{"compound": "low-density non-crystalline InGaZnO4 (mass density 4.75 g/cm³)", "system": "O atom (of those within 4 Å) whose 1s level changes most at an O vacancy holding two H (charge 0)", "method": "HSE06 ΔSCF on r²SCAN geometries", "remark": "not checked against measurements; a learned potential made the glass", "O 1s BE shift vs. the defect-free film's O mean (average of 8 sites) [eV]": -0.06, "lowest O 1s core-level shift among 8 sites, relative to the mean O 1s binding energy of the defect-free film [eV]": -0.59, "O 1s core-level binding energy shift relative to the O average in the defect-free film (maximum over 8 sites) [eV]": 0.63, "O 1s XPS BE shift variability between sites (1 SD, n = 8) [eV]": 0.37}